Compound & Space group & Case & Functional & Remark & Result \\
\hline
m-HfO$_2$(001) on a-SiO$_2$ & - & Hf atom (bonded to 5 O at 2.00 to 2.63 Å and 1 Hf at 3.24 Å; 1.7 Å from the defect's centre; 1.1 Å into the monoclinic HfO2 from the interface) at an O vacancy (charge 0; 0.7 Å into the monoclinic HfO2 from the interface) in a stack & PBEsol ΔSCF on HSE06 geometries & atoms' shifts narrowly missed their lab check; one small model of the interface; the frozen core made Hf's shifts 21% too large in test molecules & Hf 4f CLS vs. the same atom with the defect absent -0.41 eV; contribution of initial-state effects to the hafnium 4f XPS shift compared with the same atom without the defect 0.06 eV; final-state term of ΔE$_B$(Hf 4f) relative to the same atom in the defect-free model -0.47 eV \\
amorphous Hf$_{0.5}$Zr$_{0.5}$O$_2$ on an amorphous SiO$_2$ substrate & - & Hf atom (bonded to 6 O at 2.02 to 2.22 Å and 1 H at 2.20 Å; bonded to the added H; 3.4 Å into the amorphous Hf0.5Zr0.5O2 from the interface) at interstitial H (charge -2; spin moment 1 μB; 4.5 Å into the amorphous Hf0.5Zr0.5O2 from the interface) in a stack & PBEsol ΔSCF on HSE06 geometries & atoms' shifts narrowly missed their lab check; one small model of the interface; the mean of any spin-split line; includes a wider rearrangement of the stack; includes a move of the unpaired electrons, which photoemission may not show; the frozen core made Hf's shifts 21% too large in test molecules & Hf 4f CLS vs. the same atom with the defect absent -0.79 eV \\
baddeleyite-type hafnium oxide & - & Te replacing O, charge +2, on the O site with 3 Hf at 2.04 to 2.14 Å, atom: Hf with 6 O at 2.02 to 2.44 Å and 1 Te at 2.60 Å, 2.5 Å from the defect & r2SCAN ΔSCF & such values missed their lab check, which had only other elements; the frozen core may make Hf's shifts 10 to 20% too large; less sure, as charge may have moved towards the hole & binding-energy shift of the Hf 4f photoemission peak from its position in the defect-free material 0.05 eV; final-state contribution to the Hf 4f core-level shift relative to the perfect crystal -0.31 eV \\
ordered Hf$_{0.5}$Zr$_{0.5}$O$_2$ & #7 & complex of C replacing O and W replacing Hf, polar orthorhombic phase, Hf and Zr in alternate (001) planes, charge -2, on the O site with 2 Hf at 2.13 to 2.25 Å and 2 Zr at 2.13 to 2.26 Å, atom: Hf with 6 O at 2.08 to 2.21 Å and 1 C at 2.25 Å, 2.2 Å from the defect & PBEsol ΔSCF on r2SCAN geometries & such values missed their lab check, which had only other elements; the frozen core may make Hf's shifts 10 to 20% too large; less sure, as charge may have moved towards the hole & binding-energy shift of the Hf 4f photoemission peak from its position in the defect-free material -0.90 eV \\